First-principles data

We ran DD-PBE0 on HSE06 geometries on a technetium-on-indium substitution in bixbyite diindium trioxide (charge +3, spin 1/2, on the In site with 6 O at a mean 2.19 Å, about C2 symmetry, nucleus: O with 1 Tc at 1.85 Å and 3 In at 2.34 to 2.42 Å, 1.85 Å from the atom with the most spin, mean of 2 alike) and found that its ¹⁷O hyperfine coupling (Axx + Ayy + Azz)/3 is -5.75 MHz, its uniaxial hyperfine constant b of the oxygen-17 nucleus (A∥ = a + 2b) is -14.8 MHz, its e²qQ/h for ¹⁷O is 3.58 MHz and its ∫(ρ↑ − ρ↓) dV over the atom's Voronoi cell is 0.083 electrons.

We ran HSE on a P vacancy near the interface between Al2O3 and In-terminated InP(001) (1.9 Å into the InP from interface 2, the lower cation-terminated (001) face of InP against Al2O3, at a site bonded to 4 In) (remark: one site in one model; a metastable level; the defect moves or rebonds away from this site; includes a wider rearrangement of the stack; this method missed its lab check) and found that its defect transition level (+3/+2) above EV of InP is 1.12 eV, its EC − Et (+3/+2, InP) is 0.21 eV, its trap energy ET − EV for the +3/+2 transition, with respect to the a-Al2O3 valence band is 2.41 eV, its CTL (+3/+2) depth below the a-Al2O3 CBM is 3.03 eV, its defect transition level (+2/+1) above EV of InP is 0.97 eV and its EC − Et (+2/+1, InP) is 0.35 eV.

When GaP (F-43m) with Ge on 1.56% of the P sites (3.9×10²⁰ cm⁻³) (periodic array of neutral dopants, at the undoped r2SCAN lattice, no spin-orbit coupling) is calculated with LAK on r2SCAN geometries (remark: not checked against measurements; its carriers are neither clearly free nor bound), the doped-to-pristine valence band velocity ratio with band folding removed, at the level reached by one hole per dopant is 0.84, the spectral weight retained by the unfolded valence band at the level one hole per dopant would reach is 62 %, the Ge-projected weight of the valence band at the energy reached by one hole per dopant is 12 % and the original-atom share of the valence band before doping at the one-hole-per-dopant level is 1.1 %.

When the reaction Si-Si + NH3 → Si-NH2 + H-Si of one molecule with one Si-Si bond in amorphous SiOₓ with x = 1.75 (modelled as Si40O70) (at one 2.3 Å bond picked for a low product, with the attacked Si bonded to 3 O and 1 Si, and the leaving Si to 3 O and 1 Si at angles of 110°, 110° and 111° to the bond, at the transition state) is calculated with r2SCAN+rVV10 (remark: the glass is a bond-switching model; other bonds change too), the imaginary frequency ν‡ with the rest of the glass network frozen is 1162 1/cm, the Si···Si separation between the attacked centre and the departing atom is 2.56 angstrom, the r(Si_attacked–N_molecule) is 1.79 angstrom, the distance d(N–H) between the molecule's N and the H being transferred is 1.51 angstrom and the r(leaving Si···transferred H) is 1.79 angstrom.

When W(CO)6 adsorbed on bare Ni(111) (coverage 1.20 per nm², intact) is calculated with r2SCAN+rVV10 (remark: at best metastable, as a reacted form is lower in r2SCAN+rVV10), the deformation energy of the surface is 0.18 eV, the adsorbate contribution to the deformation energy is 2.60 eV, the E_int between the deformed adsorbate and surface is -5.53 eV and the nonlocal dispersion contribution to the adsorption energy is -0.98 eV.

When the oxidation of the Si–Ge bond in the SiGe cluster model SiH2(GeH3)-GeH3 by Br2 in aqueous solution (3 additional explicit water molecules, 1 M etchant, single-step oxidation) is calculated with B3LYP-D4/C-PCM (remark: this method missed its lab check; ωB97M-V's barriers for Ge and SiGe are far above those from measured etch rates), the Gibbs energy change at 25 °C on going from the structure at the foot of the ωB97M-V barrier to the one at its top is 80.5 kJ/mol.

We ran RPBE//rev-vdW-DF2 on H2 adsorbed on silicon-terminated RhSi(011) with the MnP structure (lattice axes b < a < c) and a precoverage of 8.8 Cl per nm² (in-plane cell area 1.58 nm²) (remark: the same calculation in rev-vdW-DF2 missed its lab check on clean surfaces) and found that its adsorption energy, with more negative values meaning stronger binding is 0.19 eV.

When wurtzite ZnO with F replacing O at the 180° domain wall on (21-30) (IDB* with kinks 2.5 u.c. apart, migration step = shift of the existing kinks, q = +1, A_wall = 89 Å² per defect) is calculated with LDA on r2SCAN+rVV10 geometries (remark: not checked against measurements), the clean-wall barrier for an equal wall area is 0.524 eV.

When Nb in place of one Co atom 4.3 Å below the Co/Si-terminated CoSi(100) surface is calculated with r2SCAN+rVV10 on rescaled rev-vdW-DF2 geometries (remark: the same calculation in rev-vdW-DF2 missed its lab check on pure metals; the slab may have a lower magnetic state; the clean slab may be magnetic), the E_sub (Nb from Nb(s), Co to FM Co(s)) is 2.70 eV.

When the gas-phase ion-pair formation e⁻ + YPhCl2 → YPhCl⁺ + Cl⁻ + e⁻ is calculated with PBE0-D3(BJ)//ωB97X-D3(BJ) (remark: not checked against measurements), the thermodynamic threshold (T = 0 K) is 7.54 eV.

We ran transition-state theory with Eckart tunneling on r2SCAN-D4//ωB97X-D3(BJ) on the vapor-phase conversion of GaH2(CH3) and AlH3 into GaH3 and AlH2(CH3) by exchange of ligands (remark: not checked against measurements; overstated, as the saddle lies below the reactants; the pair may be trapped as a complex) and found that its log10 of the bimolecular rate constant in cm³/(molecule·s) at 100 °C (high-pressure limit) is -9.3, its log10 of the bimolecular rate constant in cm³/(molecule·s) at 200 °C (high-pressure limit) is -9.3, its log10 of the bimolecular rate constant in cm³/(molecule·s) at 300 °C (high-pressure limit) is -9.4 and its log10 of the bimolecular rate constant in cm³/(molecule·s) at 400 °C (high-pressure limit) is -9.6.

We ran PBEsol ΔSCF on r2SCAN+rVV10 geometries on an S atom (in C2H5S; bonded to C, and to Al of the surface) of reacted EtSH (split into C2H5S (on Al) and H (on O)) on bare a-Al2O3 (surface coverage 0.90 nm⁻²) (remark: its lab check passed, but had no case like this; one small patch, and a learned potential made the glass; other products may be lower) and found that its S 2p3/2 core ionization energy (relative to the vacuum level of the surface with no adsorbate, calibrated using one experimental peak) is 167.08 eV.

When the Pt(111) surface reaction Pt(cod)* → Pt* + cod* (cod: 1,5-cyclooctadiene) is calculated with harmonic transition-state theory on RPBE//rev-vdW-DF2 (remark: a much lower path may exist; DFT didn't follow the whole path), the log10(kf/s⁻¹) at 200 °C is -19.1, the log10(kf/s⁻¹) at 300 °C is -13.7, the log10(kf/s⁻¹) at 400 °C is -10.0 and the log10 of the site-normalized backward rate constant in s⁻¹ at unit coverages, 300 °C is 3.5.

When interstitial H in amorphous In-W-Zn oxide (In:W:Zn = 3:1:2) (mean over sites) is calculated with HSE06 (relaxed in HSE06) + transition-state theory with r2SCAN prefactors (remark: a learned potential made the glass; not checked against measurements; in r2SCAN it would probably ionise first at some sites), the log10 hopping rate [s⁻¹], easiest (lowest-Ea) H hop among metals, charge -1, 100 °C is 1.1, the log10 hopping rate [s⁻¹], easiest (lowest-Ea) H hop among metals, charge -1, 250 °C is 4.5 and the log10 hopping rate [s⁻¹], easiest (lowest-Ea) H hop among metals, charge -1, 400 °C is 6.4.

We ran r2SCAN+rVV10 on a gain peak (mostly the umbrella of CH3 bonded to Ga) in the infrared difference spectrum (after less before, reacting groups only, field normal to the surface, 20 cm-1 line width) of the step AlMe2* → AlMe* + Me* (earlier: AlMe3 monomer dissociates at its bond to Me) on bare amorphous InGaZnO4 (in-plane cell area of 1.2 nm²) (remark: such values missed their lab check in r2SCAN+rVV10; one small patch, and a learned potential made the glass; the product may have lower forms) and found that its ω_harm is 1225 1/cm.

When an In vacancy close to the interface between HfO2 and the In-terminated InAs(001) surface (3.5 Å into the InAs from interface 2, the lower cation-terminated (001) face of InAs against HfO2, at a site bonded to 4 As) is calculated with HSE (remark: one site in one model; one charge is only metastable; not converged with the cell's size; this method missed its lab check), the defect transition level (-1/-2) above EV of InAs is 0.96 eV, the EC − Et (-1/-2, InAs) is -0.72 eV, the trap energy ET − EV for the -1/-2 transition, with respect to the a-HfO2 valence band is 3.08 eV and the CTL (-1/-2) depth below the a-HfO2 CBM is 2.47 eV.